We ran optB88-vdW on GaRuIn (No. 63) and found that its density of states N(E) averaged over approximately E_F ± 0.2 eV is 0.401 states/eV per atom.
We ran hybrid DFT (HSE06) on W3GaC2 (P63/mmc) (at 4 GPa) and found that its density of states N(E) averaged over approximately E_F ± 0.4 eV is 0.467 states/eV per atom.
We ran MS-PBEl on In₄NP₂Sb (No. 156) (ordered, space group P3m1, 30% unlike pairs) and found that its density of states N(E) averaged over approximately E_F ± 0.4 eV is 0.114 states/eV per atom.
When Pt10SnPb (Pmmm) is calculated with DFT (LDA) (remark: doubtful: it includes the strain energy of another functional's geometry), the formation energy is -0.08 eV/atom.